crystal	case	method	remark	relative energy with respect to the ferroelectric Pca2_1 film [meV per formula unit]
P42/nmc-phase ZrO2 whose cation sites are 6.25% Ga and whose O sites are 1.56% vacant, the vacancies compensating the dopant	in-plane lattice fixed to the polar phase's (001) plane at 0% biaxial strain, most stable orientation of this phase, one Zr30Ga2O63 special quasirandom structure	DFT (r2SCAN)	the same calculation in r2SCAN+rVV10 missed its lab check	2.4
tetragonal (P42/nmc) Hf0.5Zr0.5O2 with Ba on 3.12% of the cation sites and compensating vacancies on 1.56% of the O sites	clamped to the polar phase's (001) plane at +3% biaxial strain, in its own lowest orientation, one quasi-random Zr16Hf15BaO63 cell	r²SCAN+rVV10	this method missed its lab check; the tetragonal cell is distorted, and is tetragonal only on average	50.5
polar orthorhombic (Pca21) Hf0.5Zr0.5O2	clamped to the polar phase's (011) plane at -2% biaxial strain, in its own lowest orientation, one quasi-random Hf16Zr16O64 cell	HSE06 on r²SCAN+rVV10 geometries	not checked against measurements	0.0
P42/nmc-phase Hf0.5Zr0.5O2 whose cation sites are 6.25% Lu and whose O sites are 1.56% vacant, the vacancies compensating the dopant	in-plane lattice fixed to the polar phase's (001) plane at -2% biaxial strain, most stable orientation of this phase, one Hf15Zr15Lu2O63 special quasirandom structure	DFT (LDA)	the same calculation in r2SCAN+rVV10 missed its lab check	-5.2
monoclinic ZrO2 (P21/c) alloyed with Sn at 6.25% of the metal sites	in-plane lattice fixed to the polar phase's (001) plane at 0% biaxial strain, most stable orientation of this phase, one Zr30Sn2O64 special quasirandom structure	r²SCAN+rVV10	not checked against measurements	-24.8
P42/nmc-phase HfO2 whose cation sites are 6.25% Ba and whose O sites are 3.12% vacant, the vacancies compensating the dopant	in-plane lattice fixed to the polar phase's (001) plane at 0% biaxial strain, most stable orientation of this phase, one Hf30Ba2O62 special quasirandom structure	HSE06 on r²SCAN+rVV10 geometries	the same calculation in r2SCAN+rVV10 missed its lab check; the tetragonal cell is distorted, and is tetragonal only on average	14.9
polar orthorhombic (Pca21) Hf0.5Zr0.5O2 with Sr on 6.25% of the cation sites and compensating vacancies on 3.12% of the O sites	in-plane lattice fixed to the polar phase's (001) plane at +2% biaxial strain, most stable orientation of this phase, one Hf15Zr15Sr2O62 special quasirandom structure	DFT (r2SCAN)	not checked against measurements	-17.7
ZrO2 + 6.25 at.% Ba (cation basis), orthorhombic Pbca, antipolar, with 3.12% of O sites empty to balance the dopant charge	in-plane lattice fixed to the polar phase's (111) plane at -2% biaxial strain, most stable orientation of this phase, one Zr30Ba2O62 special quasirandom structure	DFT (r2SCAN)	not checked against measurements	-30.9